Calculated properties

r2SCAN+rVV10 predicts that the band of the twist of NH2 bonded to two Si (mixed with the Mo-N stretch of N bonded to Mo and Si; one mode per cell) at the reacting site before the step N-MoF5* + NH3 → N-MoF4(NH2)* + HF (earlier: MoF6 binds at N-H and loses F as HF; one surface proton had also moved) on (0001) face of beta-Si₃N₄ carrying 6.0 NH₂ sites and 6.0 NH sites per nm² (in-plane cell area of 1.5 nm²) (remark: such values missed their lab check in r2SCAN+rVV10) has a vibrational frequency in the harmonic approximation of 1151 cm⁻¹.
r2SCAN on PBEsol geometries gives randomly distributed substitutional Rh on Si sites in rhodium silicide (RhSi) in Pnma, no. 62 (Si-site fraction 6%, overall site fraction 3.0/100) (remark: a cell changed shape, which a film might not allow) an approx. Si share of PDOS(EF) of 9 % and an approx. Rh share of PDOS(EF) of 91 %.
a mean-field microkinetic model on optB88-vdW//rev-vdW-DF2 (worse than guessing on published processes) gives thermal Ir ALD on Ir(111) (Ir(Me-amd)(CO)₂ + HCHO) (doses: 10 Pa for 2 s then 100 Pa for 10 s, with 5 s purges, Me-amd: N,N'-dimethylacetamidinate) (remark: this model missed its lab check; the model has no sink for the precursor's carbon, so any that stays limits growth; no growth of Ir, with solid C favoured; that may be false, as this functional puts deposition too far uphill; not yet steady) a net Ir loading per cycle at T = 100 °C of 0.078 atoms/nm².
r2SCAN+rVV10//rev-vdW-DF2 gives the reaction CH2C(O)CHC(CH)O* + O* → CH2C(O)CHC(C)O* + OH* on Ru(10-11) (remark: not checked against measurements) a reaction energy with each species adsorbed separately of 0.08 eV.
HSE06 hybrid DFT predicts that a Tc substitutional on Ga in InGaZnO4 (IGZO) in P2/m, No. 10 (cation-ordered cell, M = 3 μB at charge +1, M = 4 μB at charge 0) (remark: from an extrapolated curve; such barriers missed their lab check, and real ones can be far lower) has a ΔEb for e⁻ capture (Marcus), initial charge state +1 of 0.19 eV and a Marcus hole-capture barrier, q = 0 of 0.36 eV.
rev-vdW-DF2 gives the reaction cyclo[C(CH2)CHCHCHCH]* → cyclo[C(CH2)CCHCHCH]* + H* on Si-terminated PtSi(011) (axes b < a < c) (remark: this method missed its lab check; only an estimate, as no saddle converged) a reaction barrier measured from the adsorbed reactant of 1.58 eV and an ETS relative to the gas-phase reactant of -1.23 eV.
r2SCAN+rVV10 predicts that an N atom (bonded to 2 C and Si, and to Al of the surface; one of 2 alike) of intact adsorbed SiMe2(NMe2)2 on clean NiAl(110) slab (areal coverage of 1.08 per square nanometer) has a minimum bond distance r_min(N–C) of 1.48 Å, a largest bond length d(N–C) of 1.49 Å, a bond length d(N-Si) of 1.80 Å, an interatomic distance of the N-Al bond (adsorbate to substrate) of 2.31 Å and a height h above the top non-H atom of the adsorbate-free slab of 2.6 Å.
PBEsol ΔSCF on r2SCAN+rVV10 geometries predicts that a C atom (in CH3Al; bonded to 3 H and Al) of reacted AlMe3 (split into CH3Al (on Co) and 2 × CH3 (on Co)) on clean Co(0001) surface (areal coverage of 1.19 per square nanometer) (remark: not checked against measurements; other products may be lower; the hole is probably overscreened in this small cell) has a vacuum-referenced C 1s BE shift (adsorbate-free substrate's work function added) from the vapor-phase AlMe3 value for C with bonds to 3 H and Al of -0.59 eV.
ωB97M-V//r2SCAN+rVV10 predicts that bis(2,4-dimethylpentadienyl)ruthenium adsorbed on a full inhibitor layer of bis(dimethylamino)dimethylsilane (bound by SiMe2(NMe2)2 + H* → SiC4H12N* + C2H7N; 2.1 per nm²) on amorphous SiO₂ with 4.1 OH/nm² (A = 1.45 nm² per cell) (remark: not checked against measurements; one patch of a glass that a learned potential made; the slab has a lower form) has a molecular ΔE_ads (negative for binding) of -0.99 eV.
r2SCAN+rVV10 predicts that the reaction O-H* + HfCl4 → O-HfCl3* + HCl on amorphous HfO₂ with 6.7 OH/nm² (A = 1.19 nm² per cell) (remark: not checked against measurements; one patch of a glass that a learned potential made) has a ΔEr for forming the adsorbed products from the non-interacting reactants of -1.74 eV, a reaction energy between isolated reactants and isolated products of -1.46 eV and a by-product desorption energy of 0.28 eV.
rev-vdW-DF2 gives Ti(CH3CH(CH3)O) adsorbed on Si-terminated C49-TiSi2(021) (axes a < c < b) a minimum adsorbate–surface Ti–Si distance of 2.53 Å, a shortest Ti-Ti bond length at the adsorbate/surface interface of 2.88 Å, a length of the C–C bond in the adsorbed state of 1.52 Å, a d_Ti–O of the adsorbed species of 1.78 Å and a d_C–O of the adsorbed species of 1.42 Å.
ωB97X-D3(BJ) gives the transition state of the gas-phase ligand exchange Ta(CH3)3Cl2 + AlH3 → TaH(CH3)2Cl2 + AlH2(CH3) (singlet path, step 2 of 2) an absolute value of the imaginary frequency of 122 cm⁻¹, an additional inter-reactant Ta–Al bond distance of 2.90 Å, a Ta–Al Mayer BO (additional inter-reactant bond) of 0.32 and a net Hirshfeld charge on the first reactant moiety of 0.14 e.
r2SCAN meta-GGA predicts that an In atom (bonded to 6 O; 3.56 Å from the defect) at an O vacancy holding one H (charge -1; as H on metal; the missing O was bonded to 3 In and 1 Zn; nearest metals Zn at 1.9 Å, In at 2.2 Å, In at 2.6 Å, In at 3.1 Å and Zn at 3.7 Å) in amorphous In-Ga-Zn oxide (In:Ga:Zn = 1:1:2) (remark: not checked against measurements; a learned potential made the glass; metals trap two of the electrons, and in HSE06 such forms are almost never as stable as charge +1; includes a lasting rearrangement of the glass; without the cell's charged background, about 0.2 eV higher per unit of positive charge; with the core hole its sign may differ) has an In 1s binding energy shift without final-state effects, relative to the In average in the defect-free film of -0.14 eV and a change in the atom's initial-state In 1s binding energy on introducing the defect of 0.04 eV.
PBEsol + Boltzmann transport with a constant mean free path gives BaPt4Ge12 in Im-3 (r2SCAN structure) (remark: the same calculation in r2SCAN missed its lab check) an initial slope dρ_H/dB of the ordinary Hall resistivity at 295 K (negative if electron-like) of 4.99 ×10⁻¹⁰ m³/C.
PBEsol ΔSCF on HSE06 geometries gives a Zn atom (bonded to 4 O at 1.90 to 2.11 Å; 7.1 Å into the amorphous In3GaZn2O8 from the interface) in a stack of non-crystalline Al₂O₃ layer over a non-crystalline In₃GaZn₂O₈ underlayer (remark: atoms' shifts narrowly missed their lab check; one small model of the interface) a Zn 2p CLS vs. mean BE inside a-In₃GaZn₂O₈ of 0.29 eV, an initial-state contribution to the Zn 2p core-level shift relative to the mean line inside the amorphous In₃GaZn₂O₈ of 0.23 eV and a final-state contribution to the Zn 2p core-level shift relative to the mean line inside the amorphous In₃GaZn₂O₈ of 0.06 eV.
LAK gives Cu4 Ge4 Lu3 in Immm, no. 71 (crystal structure from r²SCAN, cell edges a, b, c in order of increasing length) a product of bulk resistivity and electron mean free path for current along a, with constant mean free path of 21.8 ×10⁻¹⁶ Ω m², a product of bulk resistivity and electron mean free path for current along b, with constant mean free path of 31.1 ×10⁻¹⁶ Ω m², a product of bulk resistivity and electron mean free path for current along c, with constant mean free path of 44.3 ×10⁻¹⁶ Ω m² and a resistivity × mean free path (constant MFP, based on direction-averaged conductivity) of 29.8 ×10⁻¹⁶ Ω m².
scalar-relativistic r2SCAN predicts that a two-atom system of uncharged Ge and Hg in free space (lowest-energy spin-unrestricted solution found) has a spin-squared expectation value ⟨S²⟩ at 1.4 Å of 2.01, a spin-squared expectation value ⟨S²⟩ at 1.5 Å of 2.01, a spin-squared expectation value ⟨S²⟩ at 1.6 Å of 2.01, a spin-squared expectation value ⟨S²⟩ at 1.8 Å of 2.01, a spin-squared expectation value ⟨S²⟩ at 2 Å of 2.01 and a spin-squared expectation value ⟨S²⟩ at 2.2 Å of 2.01.
r2SCAN meta-GGA predicts that interstitial Ge (Geᵢ) diffusion in θ-aluminum oxide in C2/m, no. 12 (path: the lowest for long-range travel along one line, charge 0) (remark: not checked against measurements) has a diffusion barrier of 0.40 eV, a volume of migration, defined as +∂Em/∂p of -1.4 Å³, a rate of change of the diffusion barrier with equibiaxial tensile strain in the (001) plane of -27 meV/% and a strain derivative of the migration barrier for uniaxial stress along [100] (tensile strain positive) of -42 meV/%.
r2SCAN meta-GGA gives B_Si–Cᵢ in 4H-silicon carbide (4H polytype, charge -1, Cs symmetry, local vibrational mode: the 3rd highest of 3, mostly of atoms other than the defect's C and B, in a phonon gap) an E_kin(atom)/E_kin(mode) for C at 1.60 Å from the defect's C (higher ratio of 2 such atoms) of 0.32, a kinetic energy distribution (KED) fraction of the mode for C at 1.60 Å from the defect C (lower-share atom of 2) of 0.26 and a kinetic energy fraction of the mode localized on a C neighbor at 1.61 Å from the defect B of 0.07.
ωB97M-V/SMD//B3LYP-D4 gives Si–Ge bond oxidation by aqueous HO₂⁻ in the Si(OSiH₃)(GeH₃)₂-GeH₃ cluster model of native-oxide-covered SiGe (stepwise oxidation mechanism, 3 additional explicit waters, etchant concentration 1 mol/L) (remark: this method missed its lab check) a ΔG(separated reactants → reactant complex) at 25 °C of 24.5 kJ/mol, a free energy ΔG of the reaction intermediate referenced to infinitely separated reactants (adduct, 25 °C) of -3.3 kJ/mol, a G(TS2) − G(separated reactants) at 25 °C (TS2: Ge–O formation, Si–Ge and O–O cleavage, H transfer) of 18.3 kJ/mol and a ΔG of the product complex vs. separated reactants (25 °C) of -447.8 kJ/mol.
ωB97M-V/SMD//B3LYP-D4 predicts that the second transition state in the aqueous cleavage of the Si-F bond of SiF3-F by HO2⁻ (keeping its O-O bond) (3 further explicit waters, etchant at 1 mol/L, associative path; at this point: Si-O forms) has a Si–F(leaving group) Wiberg bond index of 0.53, an IAO charge on the central Si atom of 2.03 e, an IAO charge on the leaving F of -0.63 e and a WBI(Si–O, forming) of 0.06.
PBE0-D3(BJ)//ωB97X-D3(BJ) predicts that the gas-phase electron-impact dissociative ionization e + ScOBr → ScBr⁺ + O + 2e (remark: not checked against measurements) has a thermochemical threshold Eth(0 K) of 13.41 eV.
r2SCAN-D4//PBE0-D3(BJ) predicts that the gas-phase reaction B(OMe)3 + H2O → B(OH)(OMe)2 + MeOH (remark: not checked against measurements; the barrier from the reactants' complex may be much higher) has a HTS − ΣH(separated reactants) at 298 K, one step of 81.9 kJ/mol.
scalar-relativistic r2SCAN gives a two-atom system of uncharged H and Ag in free space (lowest state found, φ defined by V(r) = (Z_1Z_2e²/4πε_0r)φ(r)) (remark: not checked against measurements) an interatomic screening function at 0.25 Å separation of 0.228, an interatomic screening function at 0.3 Å separation of 0.186, an interatomic screening function at 0.35 Å separation of 0.151, an interatomic screening function at 0.4 Å separation of 0.122, an interatomic screening function at 0.45 Å separation of 0.0976 and an interatomic screening function at 0.5 Å separation of 0.0780.
ωB97M-V/C-PCM//B3LYP-D4 with no outer waters predicts that the substitution of NH₂OH for H₂O in aqueous [Pt(H₂O)₄]²⁺ to form [Pt(NH₂OH)(H₂O)₃]²⁺ (ligand, in any protonation state: hydroxylamine) (remark: the same calculation in ωB97M-V/SMD missed its lab check) has a log10 of the stability constant at 25 °C of 14.7.
RPBE-D3//r2SCAN+rVV10 predicts that PH₃/Si(111):CH₃, with each top-layer Si bonded to a single CH₃ (not dissociated, surface concentration 0.87E14 cm-2) (remark: not checked against measurements) has an adsorption energy (negative if bound) of -0.14 eV.
r2SCAN+rVV10 gives ZnS (wurtzite), Ca content 16.7% of cation sites (stress-free, Zn₄₀Ca₈S₄₈ SQS supercell, one configuration) (remark: not checked against measurements) a low-frequency dielectric constant for E ⊥ c, clamped cell of 8.38, a static dielectric tensor component ε33 at fixed strain of 9.58, an in-plane optical dielectric constant (perpendicular to c) of 5.15 and a high-frequency relative permittivity ε∞ along c of 5.23.
CCSD(T)//ωB97X-D3(BJ) predicts that the reaction of PtCl₂(CO)₂ with Si₂H₆ to form Pt(SiH₃)Cl(CO)₂ and SiH₃Cl in the gas phase (remark: not checked against measurements) has an enthalpy of reaction at 298 K of -113.3 kJ/mol.
DD-PBE0 predicts that hydrogen interstitial defect in a-In-Ga-O, In/Ga = 2/1 (180-atom cell, configuration 1, Fermi energy at the conduction band edge, ½H₂ reference) (remark: a learned potential made the glass; the activation energy is too high, to judge by measurements) has a formation energy of the most stable site plus percolation barrier for migration, charge +1 of 0.33 eV.
HSE06 on r2SCAN geometries gives a Ga atom (with a share of the trapped electrons; neighbours O at 1.83, 1.87 and 1.96 Å; nearest metal Ga at 2.48 Å; 2.41 Å from the defect) at an O vacancy holding one H (charge -1; as H on metal; the missing O was bonded to 2 Ga and 1 Zn; nearest metals Ga at 1.9 Å, Zn at 1.9 Å, Ga at 2.4 Å, Zn at 3.2 Å and Ga at 3.3 Å) in amorphous gallium-zinc oxide (1:1 Ga:Zn) (remark: such values missed their lab check; a learned potential made the glass; metals trap two of the electrons, and in HSE06 such forms are almost never as stable as charge +1) a ⁷¹Ga quadrupolar coupling constant C_Q of -23.0 MHz and an asymmetry parameter of the nuclear quadrupole interaction of 0.58.
CCSD(T)//PBE0-D3(BJ) gives the gas-phase reaction BPhCl2 → BCl2 + Ph (remark: not checked against measurements) an enthalpy of bond dissociation at 298 K of 496.1 kJ/mol.
DFT (PBEsol) predicts that the Mgᵢ defect in hafnium silicate (HfSiO₄) in I4₁/amd, no. 141 (in the energetically most favorable arrangement on its migration route) (remark: not checked against measurements) has a lowest principal elastic dipole moment at charge +2 and EF = Ev (positive sign: defect expands the lattice) of 6.1 eV, a second-largest principal value of the elastic dipole tensor Pij at q = +2 with the Fermi level at the valence band edge (positive sign for expansion) of 9.7 eV and a P1 in the +2 charge state for EF = Ev (elastic dipole principal values ordered P1 ≥ P2 ≥ P3, positive for dilatation of the crystal) of 17.6 eV.